First-principles data

Formula & Functional & Breaking Al-N bond distance at the TS [angstrom] & Absolute value of the transition-state imaginary frequency, frozen slab [cm⁻¹] & net Bader charge on the adsorbate in the activated complex [e] & ZPE correction to the forward barrier [eV] \\
\hline
reaction Al(N(CH3)2)2Cl* → Al(N(CH3)2)Cl* + N(CH3)2* on Al/Cu-terminated θ-CuAl2(101) & rev-vdW-DF2 & 2.96 & 93 & -0.79 & -0.06 \\